DFT results

HfTi₂Se₂S₄ (Cm, No. 8) (gap: HSE06, wavelength: 1350, thickness: 500) was studied in r2SCAN+D4 with independent particles and HSE06's gap, at 1350 nm, where its refractive index at 1350 nm equals 4.11 and its birefringence at 1350 nm equals 1.740.